Calculated properties

With vdW-DF, we obtain for PbCl2F in I4/mmm (remark: doubtful: the cell and its end members may not have kept one structure) a ΔE_mix vs. Fm-3m PbF₃ and Fm-3m PbCl₃ of -24.33 meV/atom.
Calculations on monoclinic FeNbTi₂V₂ in C2/m (-3% biaxial strain in the (100) plane) with r²SCAN+rVV10 (remark: doubtful: the average over energy may be far from the value at the Fermi level itself, and can even change the other way) yield a mean density of states in a window of roughly ±0.2 eV centred on EF of 0.813 states/eV per atom.
Calculations on MgHgZnCdTe4 in Cm (-1% biaxial strain in the (010) plane) with HSE06 yield a unit cell dimension a of 16.68 angstrom, a length of lattice vector b of 4.585 angstrom, a unit cell dimension c of 7.805 angstrom, a mass per unit volume of 5.746 g/cm3, an average distance from each atom to its closest neighbor of 2.736 angstrom and a min. Cd–1NN distance of 2.805 angstrom.
Calculations on tetragonal HfLi₄S₄ in I-42m with optB88-vdW yield a lowest zone-center optical phonon frequency (negative if imaginary) of 117.4 cm⁻¹.
Calculations on tetragonal BaGeIn₄Si₂ in P4/mmm (on the lattice of BaMg4GeSi2) with HSE06 yield a calculated band gap of 0.00 eV.
Calculations on monoclinic Al₃GaSSeTe₂ in Cm with PET-OMat-S+D3(BJ) (machine-learned potential) yield a G_VRH of 14.98 GPa, a polycrystalline Young's modulus (Hill) of 37.69 GPa, an ω_max(Γ) of the simulation cell of 445.2 cm⁻¹ and a Poisson's ratio (Voigt–Reuss–Hill average) of 0.258.
With r2SCAN, we obtain for monoclinic As₃Ba in C2/m a min. Ba–1NN distance of 3.277 angstrom and a maximum first-shell bond length around barium of 3.785 angstrom.
With PBEsol, we obtain for orthorhombic InKS in Pnma a K0 of 32 GPa.
With r2SCAN, we obtain for trigonal Al₂GaN₄Sc in P3m1 (-1% uniaxial strain along [0001]) (remark: without LO-TO splitting) an ω_max(Γ) of 790 cm⁻¹.
Calculations on Cd4BeSeTe4 in I-4m2 with PBEsol yield a volume of 30.3 Å³/atom.
Calculations on monoclinic AsLa₄PSb₂ in P2/m (+1% uniaxial strain along [001], other dimensions held) with r2SCAN (remark: without LO-TO splitting) yield an ω_max(Γ) of 203 cm⁻¹.
Calculations on tetragonal Rh₃Sc₂Y in P4/mmm with r2SCAN yield a mass per unit volume of 7.645 g/cm3, an average distance from each atom to its closest neighbor of 2.810 angstrom, a unit cell dimension a of 3.270 angstrom, a unit cell dimension c of 9.903 angstrom and a mean distance between the scandium site and the 8 closest atoms of 2.793 angstrom.
Calculations on tetragonal GaMoSb in I4mm with r²SCAN+SOC yield a volume of 17.2 Å³/atom.
Calculations on monoclinic Mo₂SSe₂Te₅W₂ in Pm with rVV10 (remark: doubtful: it relaxed to a cell whose proportions differ from the given one's by over 8%) yield a CBM effective mass of 0.62 mₑ.
With N12, we obtain for trigonal Al₃As₃InSb in P3m1 a volume of 25.2 Å³/atom.
Calculations on rhombohedral AlIn₂N₅Sc₂ in R3m (at 4 GPa) with PET-OMAD-S (machine-learned potential) yield a volume of 10.9 Å³/atom.